Simulation summary

zincblende zinc telluride, Y$_{\mathrm{Zn}}$ center | HSE | nearest-neighbour distance d$_{NN}$ of Y (neighbour: Zn), charge -1 2.81 Å | Y dopant offset from the lattice site at q = -1 0.33 Å